r2SCAN+rVV10 with HSE06 band edges run on film of CaPtF6 (01-12) (R-3) on GaN (11-20) (P63mc) finished: VBO (CaPtF6 relative to GaN) = -2.26 eV, CBO (CaPtF6 relative to GaN) = -0.812 eV
r2SCAN+rVV10 with HSE06 band edges run on film of BaZnF4 (010) (Cmc21) on IrP3 (110) (Im-3) finished: VBO (BaZnF4 relative to IrP3) = -5.61 eV, CBO (BaZnF4 relative to IrP3) = 0.858 eV
r2SCAN+rVV10 with HSE06 band edges run on film of MoO3 (100) (Pnma) on NaI (110) (Fm-3m) finished: VBO (MoO3 relative to NaI) = -2.83 eV, CBO (MoO3 relative to NaI) = -4.09 eV
r2SCAN+rVV10 with HSE06 band edges run on film of Ta2O5 (110) (C2/c) on NaCl (100) (Fm-3m) finished: VBO (Ta2O5 relative to NaCl) = 0.974 eV, CBO (Ta2O5 relative to NaCl) = -1.03 eV
r2SCAN+rVV10 with HSE06 band edges run on film of AlAs (110) (F-43m) on SrHfO3 (010) (Pnma), coincidence cell 3 finished: VBO (AlAs relative to SrHfO3) = 3.41 eV, CBO (AlAs relative to SrHfO3) = -0.348 eV
r2SCAN+rVV10 with HSE06 band edges run on F-43m ScNiSb(100) on Fd-3m Si(100) finished: VBO (ScNiSb relative to Si) = 0.338 eV, CBO (ScNiSb relative to Si) = -0.417 eV
r2SCAN+rVV10 with HSE06 band edges run on film of Ga2O3 (100) (C2/m) on PdSe2 (001) (Pbca) finished: VBO (Ga2O3 relative to PdSe2) = -2.91 eV
r2SCAN+rVV10 with HSE06 band edges run on F-43m BeS(110) on P42/mnm SnO2(101), fit 3 finished: VBO (BeS relative to SnO2) = 1.46 eV, CBO (BeS relative to SnO2) = 2.69 eV
r2SCAN+rVV10 with HSE06 band edges run on film of Ca4Bi2O (001) (I4/mmm) on MgS (100) (Fm-3m) finished: VBO (Ca4Bi2O relative to MgS) = 2.79 eV, CBO (Ca4Bi2O relative to MgS) = -0.117 eV
r2SCAN+rVV10 with HSE06 band edges run on film of Nb2O5 (111) (C2/c) on SrGeO3 (10-1) (C2/c) finished: VBO (Nb2O5 relative to SrGeO3) = 0.555 eV, CBO (Nb2O5 relative to SrGeO3) = -0.607 eV
r2SCAN+rVV10 with HSE06 band edges run on P63mc PbI2(0001) [4H polytype] on I-42d CuInS2(110) finished: VBO (PbI2 relative to CuInS2) = -1.12 eV, CBO (PbI2 relative to CuInS2) = -0.105 eV
r2SCAN+rVV10 with HSE06 band edges run on Pa-3 SrN2O6(100) on Pnma NaMgF3(101) finished: VBO (SrN2O6 relative to NaMgF3) = 0.858 eV, CBO (SrN2O6 relative to NaMgF3) = -2.97 eV
r2SCAN+rVV10 with HSE06 band edges run on film of Si (100) (Fd-3m) on Ba2ZrS4 (001) (I4/mmm) finished: VBO (Si relative to Ba2ZrS4) = 1.44 eV, CBO (Si relative to Ba2ZrS4) = 1.19 eV
r2SCAN+rVV10 with HSE06 band edges run on film of GaN (100) (F-43m) on NbRuSb (100) (F-43m), coincidence cell 2 finished: VBO (GaN relative to NbRuSb) = -1.78 eV, CBO (GaN relative to NbRuSb) = 0.233 eV
r2SCAN+rVV10 with HSE06 band edges run on film of RbNdO2 (10-14) (R-3m) on LaAlO3 (100) (Pm-3m) (remark: 4f levels left out) finished: VBO (RbNdO2 relative to LaAlO3) = -0.137 eV, CBO (RbNdO2 relative to LaAlO3) = -0.217 eV
r2SCAN+rVV10 with HSE06 band edges run on film of LaYO3 (110) (Pnma) on SrMg2As2 (0001) (P-3m1) finished: VBO (LaYO3 relative to SrMg2As2) = -2.71 eV, CBO (LaYO3 relative to SrMg2As2) = 1.79 eV